Relaxed structures from a DFT study of a Si vacancy near the interface of Si2N2O on Si(001)

They can include metastable forms and reference structures, such as a clean host or a free molecule. Learned potentials proposed many of the starting structures, and made any amorphous part.

A periodic cell (H8N50O25Si160, charge -1, net moment 1 μB), relaxed in r2SCAN:
243
Lattice="11.5491 0 0 0 11.5491 0 -0.0578 0.2343 28.0609" pbc="T T T"
O 7.347 7.448 0.111
N 11.336 0.21 0.178
N 3.51 3.301 0.37
Si 9.509 3.876 0.749
Si 6.542 11.464 0.69
Si 1.394 0.302 0.906
Si 5.108 3.666 0.946
Si 5.887 7.597 0.889
Si 1.385 7.72 0.942
Si 9.712 0.065 1.004
Si 10.5 7.737 1.051
Si 2.085 3.983 1.162
Si 5.824 1.78 2.134
Si 5.969 9.615 2.112
Si 1.913 9.772 2.057
Si 5.593 5.667 2.222
Si 9.654 5.792 2.164
Si 9.544 2.029 2.28
Si 9.774 9.632 2.264
Si 1.69 2.046 2.437
Si 1.952 5.928 2.404
Si 3.909 9.723 3.408
Si 3.82 1.873 3.528
Si 7.644 5.742 3.502
Si 7.638 1.956 3.618
Si 7.8 9.578 3.576
Si 0.11 9.711 3.639
Si 11.532 5.688 3.677
Si 11.384 2.007 3.776
Si 3.843 5.849 3.753
Si -0.005 7.717 4.931
Si 7.686 7.663 4.922
Si 3.875 7.845 4.931
Si 7.712 11.54 4.915
Si 3.85 11.553 4.932
Si -0.01 0.044 5.042
Si 3.86 3.8 4.965
Si 7.646 3.869 4.981
Si 0.021 3.852 5.168
Si 1.929 7.71 6.281
Si 5.776 7.744 6.313
Si 9.608 7.722 6.306
Si 1.943 11.589 6.349
Si 5.795 11.599 6.285
Si 9.59 11.574 6.338
Si 5.728 3.773 6.402
Si 9.567 3.903 6.354
Si 2.034 3.705 6.48
Si 1.954 5.762 7.639
Si 1.89 9.635 7.636
Si 5.762 9.689 7.64
Si 9.591 1.974 7.673
Si 5.733 5.781 7.652
Si 9.591 5.817 7.699
Si 9.573 9.657 7.687
Si 5.633 1.839 7.837
Si 2.092 1.768 7.983
Si 7.663 1.987 8.987
Si 11.528 1.968 8.999
Si 0.013 5.789 8.995
Si 7.649 5.826 9.035
Si 3.828 5.858 9.035
Si 7.647 9.725 9.047
Si 11.526 9.689 9.018
Si 3.817 9.851 8.966
Si 3.733 0.607 9.825
Si 0 7.726 10.318
Si 7.64 7.773 10.349
Si 3.821 7.862 10.303
Si 7.644 0.132 10.4
Si 11.492 0.09 10.38
Si -0.017 3.883 10.394
Si 7.659 3.886 10.397
Si 3.793 3.976 10.466
Si 5.577 0.275 11.547
Si 1.983 0.279 11.551
Si 9.606 7.744 11.63
Si 9.582 0.106 11.732
Si 1.921 7.819 11.676
Si 5.705 7.79 11.686
Si 1.872 3.941 11.821
Si 5.729 3.919 11.775
Si 9.601 3.903 11.756
Si 9.611 9.671 12.947
Si 5.635 9.813 12.858
Si 1.931 9.857 12.856
Si 9.566 5.876 13.047
Si 1.913 5.93 13.101
Si 5.733 5.871 13.087
Si 1.878 2.015 13.216
Si 5.694 2.031 13.198
Si 9.643 1.994 13.169
Si 7.609 9.625 14.133
Si 0.022 9.887 14.225
Si 3.764 9.753 14.286
Si 7.661 5.824 14.449
Si 11.484 6.035 14.378
Si 7.704 1.97 14.493
Si 3.844 5.836 14.491
Si 3.775 2.017 14.67
Si 11.515 2.065 14.665
Si -0.017 8.056 15.631
Si 7.643 11.41 15.574
Si 7.57 7.82 15.678
Si 3.768 7.853 15.679
Si 0.002 4.218 15.825
Si 7.8 3.925 15.873
Si 3.785 11.478 15.884
Si 11.435 11.527 15.921
Si 3.803 4.028 16.064
Si 9.542 8.281 16.861
Si 5.832 10.727 16.877
Si 5.635 8.211 17.037
Si 1.849 7.898 17.059
Si 9.359 11.157 17.143
Si 5.892 3.694 17.214
Si 1.82 11.132 17.243
Si 9.728 4.455 17.283
Si 1.797 4.664 17.306
O 9.282 1.042 17.992
N 1.69 6.328 18.01
N 1.9 9.471 17.975
N 9.096 9.63 18.038
N 6.085 2.217 18.259
H 10.049 3.402 18.271
Si 9.768 6.622 18.412
O 5.312 7.289 18.408
O 1.494 3.529 18.482
N 1.926 0.679 18.6
N 6.306 4.717 18.617
Si 6.152 0.516 18.716
N 8.26 7.187 19.055
Si 1.724 2.227 19.408
Si 5.495 6.002 19.405
Si 8.847 1.479 19.479
Si 6.64 3.289 19.499
Si 8.299 8.877 19.459
N 11.018 7.07 19.611
N 4.855 11.232 19.604
Si 3.312 0.361 19.705
Si 1.113 6.573 19.662
Si 1.655 9.472 19.679
N 7.498 0.493 19.869
H 7.921 6.695 19.877
O 6.814 9.402 19.927
N 3.369 2.07 19.958
N 8.238 3.034 19.971
N 4.102 5.159 19.987
O 0.079 9.671 20.039
N 2.107 7.925 20.333
O 10.119 1.184 20.441
N 2.518 10.645 20.605
Si 4.114 3.433 20.653
Si 10.842 8.409 20.71
Si 5.509 10.025 20.741
O 5.706 3.145 20.839
N 1.329 5.333 20.775
O 6.269 6.494 20.815
N 0.802 2.506 20.93
N 9.223 8.8 20.931
Si 2.99 5.49 21.233
N 4.727 8.602 21.432
Si 7.496 0.344 21.586
Si 10.844 2.078 21.59
Si 8.427 3.273 21.688
O 10.039 3.504 21.794
Si 1.333 3.918 21.779
Si 3.074 8.139 21.804
N 3.05 3.895 21.866
N 6.029 11.142 21.985
H 7.685 4.442 22.136
Si 5.908 7.458 22.102
O -0.037 8.176 22.179
Si 2.419 10.783 22.281
N 8.714 10.983 22.336
N 8.036 1.775 22.491
N 3.054 6.59 22.515
Si 8.685 9.298 22.476
N 7.173 8.474 22.746
O 3.613 11.727 22.73
O 1.072 11.428 22.846
N 2.584 9.262 22.988
Si 5.136 0.325 23.22
N 10.75 1.428 23.214
Si 9.135 0.718 23.413
N 5.166 2.037 23.382
H 6.044 2.536 23.423
N 0.805 4.264 23.435
N 5.383 6.385 23.462
H 6.807 8.784 23.648
Si 11.095 8.064 23.745
Si 0.809 1.089 23.894
O 7.943 6.052 23.868
N 10.526 6.49 23.949
N 9.734 9.124 23.912
N 2.197 2.127 23.961
Si 3.773 5.974 23.988
Si 3.871 2.602 24.307
N 3.496 4.313 24.44
Si 11.312 5.092 24.432
Si 6.523 5.966 24.618
Si 2.192 9.351 24.649
Si 1.888 3.682 24.677
Si 9.203 5.93 24.832
N 0.878 8.204 24.846
N 5.413 11.352 24.815
N 8.524 11.561 24.911
N 9.869 4.341 25.026
H 1.773 10.686 24.955
H 5.239 10.402 25.116
O 6.55 4.471 25.248
Si 9.211 10.029 25.286
N 3.208 6.782 25.408
O 0.563 0.713 25.455
O 6.432 7.122 25.77
O 3.448 9.288 25.752
N 0.678 5.513 25.876
Si 1.51 6.971 25.882
N 4.128 2.062 25.971
Si 5.422 0.964 26.079
O 8.091 9.179 26.123
N 6.867 1.947 26.15
O 8.906 6.668 26.249
N 9.796 1.729 26.335
N 1.64 3.23 26.343
O 10.422 10.48 26.284
Si 8.261 0.971 26.384
Si 9.762 3.425 26.461
Si 10.982 0.469 26.556
Si 6.879 3.614 26.618
Si 7.697 7.695 26.617
Si 3.548 7.93 26.664
Si 2.945 2.413 27.155
Si 0.805 4.404 27.275
N 8.374 3.869 27.386
N 1.987 7.646 27.405
O 5.456 11.643 27.464
O 5.782 4.214 27.599
N 10.793 3.973 27.705
O 4.713 7.992 27.746
H 10.038 8.073 27.694
O 2.407 0.99 27.79
N 8.148 0.272 28.016

A periodic cell (H8N50O25Si160, charge -1, net moment 1 μB), relaxed in r2SCAN:
243
Lattice="11.5491 0 0 0 11.5491 0 -0.0578 0.2343 28.0609" pbc="T T T"
O 7.35 7.446 0.106
N 11.335 0.203 0.175
N 3.508 3.303 0.369
Si 9.507 3.876 0.743
Si 6.543 11.458 0.685
Si 1.393 0.3 0.902
Si 5.108 3.668 0.939
Si 5.889 7.596 0.88
Si 1.381 7.726 0.932
Si 9.712 0.058 1
Si 10.5 7.74 1.034
Si 2.082 3.987 1.158
Si 5.825 1.778 2.121
Si 9.661 5.802 2.146
Si 5.969 9.609 2.109
Si 1.908 9.77 2.055
Si 5.595 5.67 2.213
Si 9.545 2.023 2.27
Si 9.772 9.623 2.264
Si 1.685 2.046 2.429
Si 1.944 5.937 2.393
Si 3.906 9.707 3.398
Si 3.819 1.871 3.507
Si 7.658 5.772 3.476
Si 7.638 1.954 3.604
Si 7.797 9.568 3.579
Si 0.106 9.692 3.641
Si 11.529 5.689 3.673
Si 3.837 5.865 3.733
Si 11.38 1.995 3.77
Si 3.849 3.813 4.923
Si 7.696 3.893 4.923
Si 7.677 7.663 4.943
Si 3.87 7.842 4.942
Si 3.829 11.543 4.902
Si 7.713 11.539 4.91
Si 0.003 7.704 4.952
Si 11.525 11.577 5.033
Si 0.025 3.844 5.152
Si 5.764 3.886 6.285
Si 1.938 7.689 6.312
Si 9.608 7.72 6.318
Si 5.761 7.762 6.341
Si 1.932 11.543 6.324
Si 5.77 11.556 6.254
Si 9.584 11.569 6.346
Si 9.578 3.907 6.352
Si 2.038 3.695 6.455
Si 5.818 1.938 7.59
Si 9.61 1.976 7.675
Si 1.977 5.721 7.66
Si 5.717 5.788 7.675
Si 9.598 5.813 7.711
Si 1.914 9.618 7.666
Si 5.715 9.699 7.687
Si 9.566 9.656 7.701
Si 2.135 1.726 7.907
Si 0.026 1.965 8.999
Si 7.672 2.007 9.018
Si 0.025 5.772 9.002
Si 7.649 5.824 9.04
Si 11.529 9.682 9.023
Si 3.829 5.663 9.096
Si 7.63 9.729 9.052
Si 3.795 9.882 9.061
Si 3.639 0.908 10.004
Si 0.005 7.716 10.323
Si 3.82 7.768 10.272
Si 7.605 0.137 10.406
Si 11.482 0.091 10.379
Si 0.017 3.872 10.413
Si 7.645 3.903 10.431
Si 7.63 7.774 10.356
Si 3.818 3.604 10.459
Si 1.928 0.315 11.622
Si 5.549 0.324 11.584
Si 9.604 7.743 11.628
Si 9.563 0.121 11.726
Si 1.936 7.803 11.67
Si 5.685 7.786 11.683
Si 1.914 3.932 11.839
Si 5.709 3.926 11.813
Si 9.614 3.899 11.757
Si 5.612 9.82 12.843
Si 9.605 9.678 12.936
Si 1.938 9.847 12.852
Si 9.571 5.876 13.048
Si 1.919 5.923 13.106
Si 5.735 5.878 13.099
Si 9.64 1.998 13.18
Si 5.713 2.052 13.25
Si 1.851 2.043 13.275
Si 7.598 9.633 14.118
Si 0.02 9.889 14.216
Si 3.761 9.758 14.295
Si 11.489 6.032 14.378
Si 7.718 1.972 14.525
Si 3.845 5.842 14.501
Si 7.665 5.824 14.452
Si 3.775 2.023 14.695
Si 11.495 2.072 14.699
Si -0.019 8.057 15.627
Si 7.646 11.402 15.579
Si 7.568 7.827 15.67
Si 3.767 7.857 15.687
Si -0.007 4.226 15.839
Si 7.806 3.933 15.889
Si 3.786 11.48 15.895
Si 11.432 11.521 15.925
Si 3.803 4.036 16.077
Si 9.54 8.282 16.859
Si 5.834 10.726 16.882
Si 5.636 8.214 17.039
Si 1.847 7.902 17.061
Si 9.361 11.15 17.148
Si 5.892 3.698 17.219
Si 1.819 11.132 17.247
Si 9.727 4.459 17.301
Si 1.796 4.668 17.312
O 9.282 1.038 17.993
N 1.687 6.333 18.013
N 1.896 9.473 17.979
N 9.099 9.626 18.044
N 6.084 2.219 18.263
H 10.056 3.405 18.287
Si 9.765 6.623 18.415
O 5.314 7.29 18.41
O 1.491 3.533 18.487
N 1.923 0.68 18.603
N 6.308 4.718 18.623
Si 6.152 0.518 18.717
N 8.257 7.187 19.057
Si 1.723 2.229 19.41
Si 5.496 6.004 19.407
Si 8.847 1.478 19.479
Si 6.64 3.289 19.503
Si 8.297 8.876 19.46
N 11.017 7.075 19.611
N 4.854 11.234 19.605
Si 3.311 0.363 19.705
Si 1.11 6.577 19.663
Si 1.652 9.475 19.681
N 7.498 0.493 19.871
H 7.92 6.693 19.878
O 6.812 9.401 19.929
N 3.369 2.072 19.958
N 8.237 3.033 19.974
N 4.101 5.161 19.988
O 0.078 9.677 20.045
N 2.104 7.928 20.335
O 10.119 1.184 20.442
N 2.519 10.647 20.606
Si 4.113 3.435 20.653
Si 10.84 8.412 20.711
Si 5.507 10.026 20.741
O 5.705 3.146 20.843
N 1.326 5.336 20.776
O 6.268 6.495 20.817
N 0.802 2.506 20.932
N 9.221 8.799 20.933
Si 2.988 5.492 21.232
N 4.725 8.603 21.433
Si 7.496 0.343 21.586
Si 10.844 2.078 21.591
Si 8.428 3.272 21.689
O 10.04 3.504 21.796
Si 1.332 3.921 21.778
Si 3.072 8.139 21.804
N 3.049 3.897 21.866
N 6.029 11.141 21.986
H 7.685 4.441 22.137
Si 5.907 7.459 22.102
O -0.037 8.178 22.179
Si 2.419 10.784 22.281
N 8.714 10.982 22.337
N 8.036 1.774 22.493
N 3.052 6.591 22.515
Si 8.683 9.297 22.477
N 7.17 8.475 22.748
O 3.613 11.727 22.734
O 1.071 11.427 22.846
N 2.583 9.263 22.988
Si 5.137 0.323 23.221
N 10.75 1.427 23.215
Si 9.135 0.718 23.413
N 5.168 2.035 23.385
H 6.045 2.536 23.416
N 0.806 4.264 23.436
N 5.381 6.383 23.46
H 6.801 8.791 23.647
Si 11.094 8.063 23.743
Si 0.809 1.088 23.893
O 7.943 6.051 23.864
N 10.526 6.488 23.945
N 9.733 9.121 23.911
N 2.198 2.125 23.96
Si 3.773 5.973 23.986
Si 3.873 2.601 24.306
N 3.497 4.312 24.439
Si 11.313 5.091 24.431
Si 6.522 5.963 24.613
Si 2.191 9.352 24.647
Si 1.89 3.679 24.673
Si 9.203 5.927 24.827
N 0.876 8.204 24.844
N 5.413 11.349 24.816
N 8.523 11.559 24.91
N 9.869 4.339 25.023
H 1.771 10.685 24.957
H 5.232 10.4 25.116
O 6.552 4.467 25.242
Si 9.21 10.027 25.283
N 3.206 6.78 25.406
O 0.564 0.714 25.455
O 3.45 9.287 25.747
O 6.432 7.117 25.767
N 0.672 5.518 25.878
Si 1.509 6.972 25.88
N 4.128 2.061 25.972
Si 5.421 0.961 26.078
O 8.089 9.178 26.12
N 6.865 1.943 26.152
O 8.906 6.666 26.244
N 9.795 1.727 26.334
N 1.64 3.232 26.34
O 10.422 10.478 26.28
Si 8.26 0.967 26.382
Si 9.761 3.422 26.457
Si 10.982 0.466 26.553
Si 6.878 3.611 26.613
Si 7.698 7.693 26.612
Si 3.549 7.93 26.658
Si 2.943 2.414 27.152
Si 0.803 4.405 27.271
N 8.373 3.868 27.381
N 1.988 7.65 27.4
O 5.454 11.637 27.462
O 5.78 4.216 27.591
N 10.792 3.968 27.703
O 4.714 7.992 27.74
H 10.035 8.08 27.679
O 2.406 0.99 27.786
N 8.148 0.264 28.013

A periodic cell (H8N50O25Si160, charge -1, net moment 1 μB), relaxed in r2SCAN:
243
Lattice="11.5491 0 0 0 11.5491 0 -0.0578 0.2343 28.0609" pbc="T T T"
O 7.355 7.492 0.109
N 11.331 0.242 0.173
N 3.504 3.348 0.364
Si 9.497 3.925 0.733
Si 6.54 11.498 0.685
Si 1.386 0.346 0.904
Si 5.105 3.713 0.934
Si 5.892 7.647 0.878
Si 1.37 7.785 0.922
Si 9.704 0.113 0.995
Si 10.483 7.832 1.014
Si 2.078 4.035 1.151
Si 5.818 1.824 2.117
Si 9.628 5.888 2.091
Si 5.968 9.662 2.115
Si 1.907 9.826 2.055
Si 5.589 5.726 2.197
Si 9.53 2.075 2.262
Si 9.767 9.704 2.278
Si 1.675 2.098 2.423
Si 1.927 5.995 2.375
Si 3.905 9.782 3.4
Si 3.812 1.938 3.5
Si 7.651 5.835 3.458
Si 7.629 2.005 3.603
Si 11.48 5.797 3.612
Si 7.792 9.643 3.591
Si 0.107 9.782 3.642
Si 3.831 5.947 3.703
Si 11.364 2.059 3.755
Si 3.837 0.072 4.911
Si 7.698 0.057 4.938
Si 3.84 3.901 4.884
Si 7.678 3.955 4.903
Si 7.682 7.725 4.929
Si 11.537 7.792 4.929
Si 3.87 7.917 4.928
Si -0.005 0.111 5.053
Si 11.485 3.964 5.059
Si 5.756 0.097 6.294
Si 9.592 0.064 6.349
Si 1.932 3.922 6.285
Si 9.549 3.95 6.344
Si 5.758 3.958 6.258
Si 1.926 7.819 6.282
Si 5.768 7.816 6.319
Si 9.606 7.76 6.312
Si 1.962 0.14 6.36
Si 1.967 5.859 7.613
Si 9.61 2.012 7.68
Si 2.027 2.082 7.743
Si 5.744 2.054 7.653
Si 9.583 5.846 7.707
Si 5.694 5.852 7.654
Si 1.917 9.732 7.673
Si 5.751 9.743 7.681
Si 9.58 9.689 7.698
Si 0.022 2.023 8.999
Si 7.674 2.015 9.008
Si 3.803 5.642 9.04
Si 0.027 5.811 8.975
Si 7.626 5.826 9.025
Si -0.01 9.706 9.029
Si 3.83 9.744 9.06
Si 7.655 9.725 9.063
Si 3.938 2.338 9.164
Si 3.854 0.256 10.341
Si 0.007 7.727 10.322
Si 3.817 7.675 10.278
Si -0.002 0.113 10.368
Si 7.659 0.128 10.41
Si 0.023 3.913 10.402
Si 7.615 3.894 10.418
Si 7.632 7.757 10.357
Si 9.608 7.727 11.627
Si 9.62 0.109 11.722
Si 1.938 0.185 11.717
Si 5.628 3.775 11.71
Si 5.691 7.687 11.685
Si 1.932 7.752 11.679
Si 5.719 0.116 11.773
Si 9.605 3.894 11.752
Si 1.867 3.903 11.873
Si 1.915 9.746 12.932
Si 9.624 9.654 12.94
Si 5.692 5.736 13.04
Si 9.559 5.856 13.049
Si 5.685 9.646 12.961
Si 1.907 5.877 13.12
Si 9.658 1.984 13.173
Si 1.885 2 13.272
Si 5.724 1.995 13.255
Si 7.658 9.53 14.188
Si 3.772 9.692 14.33
Si 0.005 9.823 14.266
Si 7.635 5.75 14.425
Si 11.47 5.994 14.392
Si 7.738 1.927 14.529
Si 3.843 5.793 14.501
Si 3.792 1.979 14.71
Si 11.51 2.032 14.698
Si 7.66 11.351 15.586
Si 7.582 7.727 15.708
Si 3.773 7.797 15.712
Si 11.515 7.999 15.665
Si -0.004 4.187 15.844
Si 7.813 3.885 15.89
Si 3.796 11.436 15.906
Si 11.43 11.484 15.94
Si 3.802 3.999 16.085
Si 9.54 8.213 16.899
Si 5.846 10.686 16.892
Si 1.848 7.865 17.075
Si 5.645 8.172 17.053
Si 5.893 3.671 17.221
Si 9.362 11.103 17.164
Si 9.73 4.418 17.313
Si 1.794 4.642 17.322
Si 1.823 11.104 17.251
O 9.283 0.994 18.003
N 1.686 6.303 18.03
N 1.904 9.444 17.981
N 9.088 9.577 18.058
N 6.084 2.192 18.263
H 10.058 3.346 18.278
O 5.319 7.268 18.433
O 1.484 3.51 18.497
Si 9.766 6.578 18.459
N 1.93 0.663 18.601
N 6.305 4.693 18.627
Si 6.156 0.493 18.72
N 8.259 7.144 19.103
Si 1.724 2.207 19.417
Si 5.502 5.979 19.423
Si 8.849 1.455 19.482
Si 6.639 3.262 19.503
Si 8.295 8.84 19.482
N 11.019 7.047 19.645
N 4.857 11.215 19.608
Si 3.314 0.346 19.706
Si 1.113 6.556 19.68
Si 1.654 9.455 19.682
N 7.497 0.477 19.878
H 7.925 6.661 19.932
O 6.813 9.382 19.943
N 3.369 2.054 19.965
N 8.239 3.014 19.968
N 4.106 5.141 20.003
O 0.076 9.657 20.033
N 2.105 7.912 20.343
O 10.123 1.17 20.446
N 2.516 10.633 20.605
Si 4.115 3.415 20.663
Si 10.844 8.401 20.722
O 5.707 3.12 20.845
N 1.335 5.317 20.79
O 6.265 6.475 20.837
Si 5.509 10.014 20.751
N 0.807 2.49 20.942
N 9.226 8.788 20.949
Si 2.996 5.476 21.248
N 4.725 8.594 21.44
Si 7.491 0.338 21.593
Si 10.844 2.07 21.592
Si 8.429 3.267 21.681
O 10.041 3.498 21.788
Si 1.337 3.904 21.789
Si 3.072 8.132 21.811
N 3.054 3.879 21.88
N 6.025 11.137 21.994
H 7.69 4.441 22.124
Si 5.906 7.455 22.112
O -0.025 8.197 22.19
Si 2.417 10.783 22.277
N 8.713 10.982 22.342
N 8.034 1.774 22.492
N 3.052 6.585 22.525
Si 8.684 9.298 22.487
O 3.609 11.733 22.721
N 7.167 8.48 22.754
O 1.071 11.429 22.844
N 2.586 9.264 22.988
Si 5.128 0.328 23.222
N 10.749 1.427 23.217
Si 9.133 0.722 23.413
N 5.166 2.04 23.386
H 6.046 2.536 23.42
N 0.803 4.264 23.443
N 5.379 6.394 23.475
H 6.786 8.814 23.64
Si 11.098 8.08 23.751
Si 0.81 1.09 23.894
O 7.945 6.066 23.873
N 10.53 6.504 23.942
N 9.733 9.132 23.921
N 2.199 2.127 23.966
Si 3.772 5.981 24.001
Si 3.874 2.612 24.308
N 3.493 4.32 24.446
Si 11.317 5.109 24.433
Si 6.525 5.974 24.621
Si 2.194 9.367 24.645
Si 1.887 3.68 24.675
Si 9.208 5.949 24.831
N 5.398 11.362 24.821
N 0.879 8.225 24.85
N 8.517 11.574 24.91
N 9.871 4.36 25.024
H 1.783 10.704 24.951
H 5.215 10.416 25.127
O 6.547 4.473 25.233
Si 9.205 10.044 25.286
N 3.208 6.792 25.42
O 0.564 0.722 25.457
O 3.459 9.305 25.736
O 6.436 7.118 25.784
N 0.665 5.546 25.884
Si 1.51 6.995 25.887
N 4.126 2.084 25.976
Si 5.414 0.979 26.079
N 6.86 1.961 26.148
O 8.076 9.2 26.113
O 8.919 6.696 26.248
N 9.791 1.748 26.326
N 1.631 3.252 26.343
O 10.414 10.5 26.286
Si 8.255 0.988 26.377
Si 9.759 3.442 26.456
Si 10.977 0.488 26.552
Si 6.873 3.628 26.608
Si 7.701 7.714 26.614
Si 3.552 7.957 26.659
Si 2.943 2.447 27.155
Si 0.796 4.431 27.269
N 8.368 3.892 27.373
N 1.99 7.69 27.399
O 5.449 11.661 27.466
O 5.779 4.245 27.585
N 10.786 3.992 27.703
O 4.72 8.043 27.736
H 10.016 8.219 27.665
O 2.409 1.026 27.794
N 8.142 0.298 28.011

A periodic cell (H8N50O25Si160, charge -1, net moment 1 μB), relaxed in r2SCAN:
243
Lattice="11.5491 0 0 0 11.5491 0 -0.0578 0.2343 28.0609" pbc="T T T"
O 7.345 7.452 0.106
N 11.314 0.225 0.181
N 3.498 3.308 0.366
Si 9.483 3.884 0.742
Si 6.527 11.465 0.685
Si 1.375 0.308 0.907
Si 5.097 3.668 0.943
Si 5.888 7.598 0.889
Si 1.359 7.722 0.933
Si 9.685 0.076 1.001
Si 10.458 7.747 1.031
Si 2.073 3.989 1.159
Si 1.9 9.778 2.047
Si 5.805 1.783 2.131
Si 9.57 5.81 2.145
Si 5.96 9.617 2.107
Si 5.576 5.67 2.221
Si 9.495 2.042 2.279
Si 9.755 9.639 2.252
Si 1.668 2.055 2.432
Si 1.925 5.935 2.401
Si 3.905 9.754 3.399
Si 3.798 1.886 3.52
Si 7.599 1.932 3.643
Si 7.572 5.68 3.574
Si 11.454 5.751 3.61
Si 7.792 9.557 3.567
Si 0.091 9.733 3.618
Si 11.345 2.024 3.747
Si 3.832 5.886 3.741
Si 3.796 3.831 4.942
Si 7.672 7.647 4.922
Si 11.529 7.753 4.92
Si 3.874 7.882 4.923
Si 7.687 11.502 4.922
Si 3.916 11.582 4.94
Si 11.533 0.062 5.018
Si 7.467 3.767 5.116
Si 11.388 3.933 5.052
Si 1.965 0.096 6.283
Si 5.842 0.168 6.344
Si 1.841 3.911 6.252
Si 9.6 7.724 6.3
Si 1.925 7.799 6.27
Si 5.773 7.764 6.311
Si 9.589 11.575 6.321
Si 9.469 3.888 6.366
Si 5.473 3.648 6.623
Si 1.972 2.035 7.632
Si 1.927 5.843 7.606
Si 1.925 9.725 7.642
Si 5.801 9.738 7.616
Si 9.576 1.956 7.685
Si 5.697 5.783 7.654
Si 9.564 5.816 7.692
Si 9.592 9.662 7.676
Si 4.076 2.302 8.682
Si 7.58 1.952 8.91
Si 0.014 2.005 8.973
Si 0 5.81 8.972
Si 7.627 5.811 9.029
Si 3.805 5.911 9.027
Si 0.005 9.701 9.002
Si 7.671 9.711 9.042
Si 3.88 9.797 8.976
Si 3.982 0.323 10.154
Si 0.034 0.11 10.34
Si 7.658 3.84 10.35
Si 0.017 7.738 10.309
Si 7.654 7.756 10.342
Si 3.834 7.853 10.32
Si 7.71 0.132 10.366
Si 0.002 3.904 10.376
Si 3.833 3.963 10.36
Si 2.031 0.249 11.598
Si 9.625 7.741 11.621
Si 9.658 0.119 11.698
Si 5.765 0.17 11.707
Si 5.746 3.906 11.75
Si 9.607 3.895 11.724
Si 1.933 7.809 11.68
Si 5.732 7.755 11.691
Si 1.915 3.93 11.774
Si 5.713 9.722 12.945
Si 9.654 9.675 12.927
Si 1.962 9.825 12.886
Si 9.593 5.864 13.03
Si 9.678 1.995 13.149
Si 5.765 5.834 13.087
Si 1.948 5.903 13.083
Si 1.928 2.026 13.212
Si 5.742 2.036 13.216
Si 7.686 9.583 14.175
Si 0.048 9.874 14.234
Si 3.799 9.726 14.312
Si 7.695 5.801 14.445
Si 11.516 6.013 14.359
Si 7.752 1.963 14.499
Si 3.872 5.82 14.488
Si 3.815 2.005 14.679
Si 0 2.06 14.65
Si 0.014 8.033 15.626
Si 7.674 11.397 15.578
Si 3.796 7.826 15.695
Si 7.619 7.781 15.702
Si 0.029 4.209 15.821
Si 7.836 3.911 15.881
Si 3.813 11.464 15.893
Si 11.46 11.521 15.918
Si 3.828 4.019 16.068
Si 9.584 8.255 16.876
Si 5.862 10.71 16.879
Si 5.67 8.191 17.042
Si 1.873 7.883 17.064
Si 9.383 11.146 17.148
Si 5.916 3.684 17.213
Si 1.842 11.122 17.244
Si 9.759 4.441 17.29
Si 1.819 4.655 17.31
O 9.306 1.028 17.997
N 1.706 6.318 18.016
N 1.917 9.461 17.974
N 9.123 9.615 18.038
N 6.101 2.206 18.256
H 10.087 3.382 18.27
Si 9.793 6.606 18.429
O 5.336 7.277 18.415
O 1.511 3.519 18.482
N 1.943 0.67 18.6
N 6.324 4.705 18.618
Si 6.168 0.505 18.714
N 8.281 7.175 19.061
Si 1.74 2.218 19.411
Si 5.514 5.99 19.412
Si 8.863 1.468 19.482
Si 6.656 3.276 19.499
Si 8.317 8.867 19.461
N 11.035 7.057 19.628
N 4.869 11.221 19.598
Si 3.327 0.352 19.707
Si 1.13 6.564 19.669
Si 1.668 9.464 19.678
N 7.511 0.485 19.869
H 7.936 6.686 19.882
O 6.83 9.393 19.925
N 3.384 2.061 19.961
N 8.254 3.025 19.967
N 4.12 5.149 19.993
O 0.092 9.663 20.034
N 2.12 7.919 20.335
O 10.133 1.173 20.445
N 2.529 10.637 20.606
Si 4.129 3.422 20.659
Si 10.857 8.404 20.716
Si 5.523 10.016 20.741
O 5.722 3.131 20.839
N 1.347 5.321 20.775
O 6.286 6.485 20.82
N 0.816 2.497 20.931
N 9.238 8.795 20.934
Si 3.006 5.481 21.237
N 4.738 8.594 21.43
Si 7.503 0.34 21.586
Si 10.857 2.07 21.592
Si 8.44 3.268 21.684
O 10.053 3.498 21.791
Si 1.347 3.91 21.782
Si 3.085 8.134 21.807
N 3.065 3.886 21.871
N 6.034 11.14 21.984
H 7.7 4.441 22.127
Si 5.918 7.451 22.104
O -0.021 8.184 22.185
Si 2.425 10.78 22.282
N 8.721 10.98 22.334
N 8.043 1.773 22.489
N 3.058 6.585 22.516
Si 8.694 9.296 22.477
N 7.18 8.472 22.745
O 3.617 11.733 22.718
O 1.077 11.42 22.849
N 2.6 9.26 22.992
Si 5.138 0.325 23.218
N 10.756 1.422 23.215
Si 9.14 0.715 23.412
N 5.167 2.037 23.385
H 6.045 2.535 23.435
N 0.808 4.263 23.433
N 5.383 6.382 23.462
H 6.812 8.789 23.643
Si 11.1 8.066 23.748
Si 0.811 1.081 23.899
O 7.942 6.046 23.866
N 10.527 6.491 23.941
N 9.738 9.124 23.914
N 2.195 2.124 23.962
Si 3.774 5.971 23.992
Si 3.869 2.6 24.308
N 3.493 4.311 24.444
Si 11.313 5.092 24.426
Si 6.522 5.961 24.616
Si 1.885 3.679 24.68
Si 2.2 9.35 24.652
Si 9.204 5.931 24.826
N 0.881 8.206 24.847
N 5.403 11.349 24.813
N 8.519 11.561 24.905
N 9.869 4.342 25.02
H 1.786 10.687 24.955
H 5.228 10.398 25.113
O 6.538 4.465 25.239
Si 9.207 10.029 25.285
N 3.206 6.779 25.41
O 0.558 0.708 25.459
O 6.431 7.115 25.769
O 3.452 9.284 25.758
N 0.671 5.515 25.874
Si 1.508 6.97 25.881
N 4.117 2.06 25.973
Si 5.409 0.96 26.078
N 6.853 1.944 26.144
O 8.082 9.18 26.113
O 8.907 6.671 26.242
N 9.785 1.733 26.326
N 1.626 3.229 26.343
O 10.412 10.483 26.287
Si 8.249 0.972 26.377
Si 9.752 3.428 26.456
Si 10.971 0.474 26.557
Si 6.864 3.611 26.611
Si 7.696 7.695 26.613
Si 3.544 7.925 26.669
Si 2.932 2.415 27.156
Si 0.791 4.406 27.275
N 8.36 3.872 27.372
N 1.98 7.644 27.404
O 5.439 11.638 27.461
O 5.771 4.216 27.594
N 10.776 3.98 27.706
O 4.709 7.977 27.75
H 10.005 8.117 27.675
O 2.39 0.994 27.791
N 8.13 0.274 28.006
